DFT results

Al$_{4}$CoAs$_{4}$Se [R3m, rhombohedral]
functional: hybrid DFT (HSE06)
formation energy: -0.65 eV atom⁻¹

Ga$_{5}$PBi$_{2}$Sb$_{2}$ [R3m, rhombohedral]
functional: PET-OMAD-S (machine-learned potential)
formation energy: -0.05 eV atom⁻¹

2H-barium nickel trioxide
functional: DFT (PBEsol)
formation energy: -1.78 eV atom⁻¹

CSi$_{11}$ [P$\bar{4}$m2, tetragonal]
functional: DFT (PBEsol)
formation energy: 0.14 eV atom⁻¹